First-principles data

[HSE06 ΔSCF on r²SCAN+rVV10 geometries] bixbyite-phase Y2O3(111) after hydroxylation, with 3.1 OH/nm² in bridging positions, surface Y atom (bonded to 6 O, and to O of the adsorbate; 1.2 Å below the adsorbate-free surface's top heavy atom) beside reacted MoO2Cl2 (split into ClMoO2 (on O and Y) and Cl (on Y)), adsorbed at an areal density of 0.52/nm² (remark: its lab check passed, but had no case like this; other products may be lower; less sure for a transition metal in a compound): Y 3d5/2 chemical shift referenced to the substrate's own Y 3d5/2 line = 0.42 eV